Calculated properties

r2SCAN+rVV10 gives polar orthorhombic (Pca21) HfO2 with Gd on 6.25% of the cation sites and compensating vacancies on 1.56% of the O sites (clamped to the polar phase's (001) plane at -1% biaxial strain, in its own lowest orientation, one quasi-random Hf30Gd2O63 cell) an effective coordination number of gadolinium of 6.4, a mean bond length at Gd sites of 2.282 angstrom, an effective coordination number of hafnium of 6.7, a mean bond length at Hf sites of 2.122 angstrom, an effective coordination number of oxygen of 3.4 and a mean bond length at O sites of 2.126 angstrom.
r2SCAN on HSE06 geometries predicts that the Zr$_{\mathrm{Al}}$-Ga$_{\mathrm{Al}}$ complex in wurtzite AlN (No. 186) (charge 0, spin 1/2, about Cs symmetry, nucleus: Ga with 4 N at 1.92 to 1.96 Å, part of the defect, 3.32 Å from the atom with the most spin) (remark: the isotropic part lacks core polarization; in a test radical the isotropic part was over 25% off the all-electron value) has a ⁶⁹Ga isotropic hyperfine coupling of 122 MHz and a ⁶⁹Ga anisotropic hyperfine parameter b (A∥ = a + 2b) of 4.40 MHz.
LDA on r2SCAN+rVV10 geometries predicts that a free-standing (101) slab of monoclinic (P21/c) Hf$_{0.5}$Zr$_{0.5}$O$_2$ with 8 cation layers (Hf/Zr alternating plane by plane, after adsorption of 2 H$_2$O per side per 41 Å² cell) (remark: the same calculation in r2SCAN+rVV10 missed its lab check) has a γ$_{surf}$ (mean of both faces, relative to the crystal and free H2O at 0 K) of 0.24 J/m^2 and a mean H$_2$O uptake energy per molecule, relative to the adsorbate-free film (negative if downhill) of -2.151 eV.
transition-state theory with Eckart tunneling on ωB97M-V//ωB97X-D3(BJ) predicts that the gas-phase formation of MoO$_2$(CH$_3$S)Br and HBr from MoO$_2$Br$_2$ and CH$_3$SH by protonolysis (remark: this method missed its lab check on rates) has a log10 k$_{HPL}$ at 100 °C (k in cm³/molecule/s) of -23.6, a log10 k$_{HPL}$ at 200 °C (k in cm³/molecule/s) of -21.7, a log10 k$_{HPL}$ at 300 °C (k in cm³/molecule/s) of -20.4 and a log10 k$_{HPL}$ at 400 °C (k in cm³/molecule/s) of -19.5.
r2SCAN with semicore states predicts that a Ga atom (bonded to 4 O at 1.81 to 1.88 Å) (the 3rd highest in coupling of 3 such) in a-InGaZnO (In:Ga:Zn = 1:3:2) (quenched structure 6, no defects) (remark: such values missed their lab check; a learned potential made the glass) has a ⁷¹Ga NMR quadrupolar coupling parameter C_Q of 12.5 MHz.
ωB97X-D3(BJ) gives the reactant complex of the protolysis reaction WOF$_4$ + CH$_3$CH(CH$_3$)OH → WO(CH$_3$CH(CH$_3$)O)F$_3$ + HF in the gas phase (singlet state) a relative entropy at 298 K and 1 bar (vs. separated reactants) of -159.7 J/(mol K) and a net Hirshfeld charge on the first reactant moiety of -0.23 e.
HSE06 on r2SCAN geometries predicts that Cd on Si's site at the Lomer edge dislocation in Si (Fd-3m) (Burgers vector 1/2⟨110⟩, line along ⟨110⟩, glide plane (001), core structure: 5/7 ring, one defect per 15.4 Å of line) (remark: the same calculation in r2SCAN missed its lab check; the crystal between the cell's cores is strongly sheared) has a binding energy to the dislocation (positive = attractive) at a Fermi level 0.23 eV above the VBM of 1.60 eV and a binding energy to the dislocation (positive = attractive) at a Fermi level 0.93 eV above the VBM of 1.98 eV.
transition-state theory on PBEsol with r2SCAN+rVV10's prefactor predicts that a single Al adatom at a B step (with a triangular microfacet) of Zn(0001) (remark: the same calculation in r2SCAN+rVV10 missed its lab check on barriers; the adatom is metastable, as it's lower once it enters or rearranges the surface) has a rate constant k(25 °C) per path for descent of the step by hopping of 13000 s⁻¹, a rate constant k(100 °C) per path for descent of the step by hopping of 640000 s⁻¹, a rate constant k(250 °C) per path for descent of the step by hopping of 5.5e+07 s⁻¹ and a rate constant k(400 °C) per path for descent of the step by hopping of 6.5e+08 s⁻¹.
r2SCAN ΔSCF on r2SCAN+rVV10 geometries predicts that a C atom (in C2H6N; bonded to 3 H and N; C-N 1.43 Å) of the adsorbed product of the step Hf(NMe2)3* → Hf(NMe2)2* + NMe2* (earlier: Hf(NMe2)4 dissociates at its bond to NMe2) on clean ($\bar{1}$11)-oriented monoclinic ZrO$_2$ surface (θ = 0.75 nm⁻²) (remark: its lab check passed, but had no case like this; the product may have lower forms) has an E$_B$(C 1s) (adsorbate-free surface E$_{vac}$ = 0, calibrated to one experimental line) of 291.09 eV.
r2SCAN gives B$_{\mathrm{i}}$ in CTa$_2$ (No. 164) (other low-energy position, B in place of a host C pushed off-site, B neighbors Ta ×6 and C ×1, B offset 0.11 Å from the nearest regular C lattice site) a net Bader charge of boron of -1.53 e and a volume of the B atom's Bader basin of 10.6 Å³.
r2SCAN+rVV10 predicts that Fe6 adsorbed on single-layer 1T-PtSe$_2$ (lowest-energy non-flat-lying structure) has a smallest Fe-Fe separation within the cluster of 2.32 angstrom, a nearest-neighbour distance to surface Se of 2.43 angstrom, a net Bader charge of the cluster of 1.51 e, a cluster-projected net spin moment, Hirshfeld scheme of 18.6 μ_B and an energy to detach the cluster from the support with its shape held frozen (positive if bound) of 4.32 eV.
collision-limit rate theory on PW6B95-D3(BJ)//ωB97X-D3(BJ) gives the gas-phase ligand exchange Zr(CH3)2F2 + Al(CH3)3 → Zr(CH3)3F + Al(CH3)2F (remark: not checked against measurements; no saddle was found, and the real rate may be far lower) an upper bound on log10(k$_∞$/cm³ molecule⁻¹ s⁻¹) at 100 °C of -13.6, an upper bound on log10(k$_∞$/cm³ molecule⁻¹ s⁻¹) at 200 °C of -12.5, an upper bound on log10(k$_∞$/cm³ molecule⁻¹ s⁻¹) at 300 °C of -11.9 and an upper bound on log10(k$_∞$/cm³ molecule⁻¹ s⁻¹) at 400 °C of -11.4.
r2SCAN-D4//ωB97X-D3(BJ) gives the gas-phase ligand exchange InH2Cl + BH3 → InH3 + BH2Cl (remark: not checked against measurements) a ΔH$_{rxn}$ at 298 K of 24.8 kJ/mol.
r2SCAN with semicore states predicts that an In atom (bonded to 6 O at 2.09 to 2.32 Å) in amorphous In2O3 (defect-free, quenched sample 5) (remark: such values missed their lab check, which had only other elements; a learned potential made the glass) has a ¹¹⁵In quadrupolar coupling constant C_Q of 90 MHz.
RPBE ΔSCF on r2SCAN+rVV10 geometries gives an N atom (in C2H6N; bonded to 2 C, and to Ti of the surface) of the adsorbed product of the step SiH(NMe2)3 → SiH(NMe2)2* + NMe2* on clean (100)-oriented TiN surface (θ = 0.86 nm⁻²) (remark: not checked against measurements; the program warned about the relaxation's electronic state; the product may have lower forms) an E$_B$(N 1s) + Φ(adsorbate-free surface) − E$_B$(N 1s, N bonded to 2 C and Si in gas-phase SiH(NMe2)3) of -3.30 eV.
DLPNO-CCSD(T)/CBS//B3LYP-D4 plus ωB97M-V/SMD solvation with no outer waters gives the equilibrium [WO$_3$(OH)]⁻ + C$_3$H$_6$O$_3$ ⇌ [WO$_2$(C$_3$H$_4$O$_3$)(OH)(H$_2$O)]⁻ in aqueous solution (ligand, in any protonation state: L-lactate) (remark: not checked against measurements, and ωB97M-V/SMD's mean absolute error on binding constants is 9.3 log units) a base-10 logarithm of the equilibrium constant at 25 °C of 4.6.